triclinic Li4ReO5 (#2) by DFT-r2SCAN -> ΔE_hull 15 meV per atom, crystal binding energy relative to isolated atoms 4.90 eV atom⁻¹, density 5.57 g/cm3, formation energy with SOC -2.090 eV atom⁻¹